Simulation summary

r²SCAN run on MgO6Sr2Te (#148) finished: density = 5.65 g/cm³, cohesive energy = 5.01 eV/atom
r²SCAN run on NaNO3 (Ama2) finished: energy above competing phases = 33 meV/atom